Computed values

When AuPb3 (I-42m) is calculated with r2SCAN, the nearest-neighbour bond length d(Au–Pb) is 3.01 Å.

We ran r2SCAN on LaNiPtGa2 (P4/nmm) and found that its nearest-neighbour bond length d(Ni–Ga) is 2.41 Å, its nearest-neighbour bond length d(Pt–Ga) is 2.56 Å and its nearest-neighbour bond length d(La–Ni) is 3.17 Å.